First-principles data

1. cubic Al3Sc intermetallic (space group Pm-3m, No. 221), free-standing (111) nanofilm (thickness 0.71 nm), 3-atomic-layer slab, ordered O adsorption on the top side at a coverage of 3.5 × 10¹⁴ atoms/cm²: PBEsol on rescaled r2SCAN geometries (remark: not checked against measurements) adsorption energy per O atom (against ½ O2, negative if bound, without zero-point energy) -4.66 eV
2. cubic RuAl intermetallic (space group Pm-3m, No. 221), free-standing (110) nanofilm (thickness 1.9 nm), 9-atomic-layer slab, ordered O adsorption on the top side at a coverage of 7.9 × 10¹⁴ atoms/cm²: PBEsol on rescaled r2SCAN geometries (remark: not checked against measurements) adsorption energy per O atom (against ½ O2, negative if bound, without zero-point energy) -3.22 eV
3. cubic Cu (space group Fm-3m, No. 225), free-standing (111) nanofilm (thickness 0.62 nm), 3-atomic-layer slab, ordered O adsorption on the top side at a coverage of 9 × 10¹⁴ atoms/cm²: PBEsol on rescaled r2SCAN geometries (remark: not checked against measurements) adsorption energy per O atom (against ½ O2, negative if bound, without zero-point energy) -1.09 eV